Simulation summary

HSE06 predicts that substitutional Pd (PdGe) in diamond-cubic Ge (Fd3̄m, cubic) (in its lowest form at each charge) (remark: the spin is unsure) has a trace of the relaxation volume tensor for q = -1, EF at the VBM of -0.7 Å³, a relaxation volume of the defect with charge -1, electron chemical potential at the CBM of -8.8 Å³, a lower bound over defect orientations of the formation energy change per unit tensile biaxial strain in the (001) plane, charge -1, Fermi level at VBM of -102 meV/%, a (dE_f/dε_∥)_max over orientations, (001) biaxial strain, tension positive, q = -1, EF = E_VBM of 57 meV/%, a strain derivative of the defect formation energy for uniaxial stress along [110] (tensile strain positive), charge state -1, EF at the VBM, minimum over defect orientations of -98 meV/% and a maximum strain derivative of the defect formation energy over orientations, uniaxial tension along [110], charge state -1, Fermi level at the VBM of 28 meV/%.